Compound & Method & Remark & log10 k at 100 °C (high-pressure limit, k in cm³ molecule⁻¹ s⁻¹) & log10 k at 200 °C (high-pressure limit, k in cm³ molecule⁻¹ s⁻¹) & log10 k at 300 °C (high-pressure limit, k in cm³ molecule⁻¹ s⁻¹) & log10 k at 400 °C (high-pressure limit, k in cm³ molecule⁻¹ s⁻¹) \\
\hline
exchange reaction SiH2Br2(g) + BH3(g) → SiH3Br(g) + BH2Br(g) & transition-state theory with Eckart tunneling on PW6B95-D3(BJ)//ωB97X-D3(BJ) & not checked against measurements & -17.7 & -16.8 & -16.1 & -15.7 \\